| formula | symmetry | functional | K0 [GPa] |
|---|---|---|---|
| Mg3Ni2Cu | Cmmm | r2SCAN | 90 |
| CrTi2Te4 | C2/m | r2SCAN | 52 |